Simulation summary

* MgZnSi2O6 [C2/c], (001) surface, 7.4 Å film: r²SCAN+D3(BJ) ionization potential 6.6 eV
* CdHg4S5 [Cm], (010) surface, 4.2 Å film: DFT-r2SCAN ionization potential 5.8 eV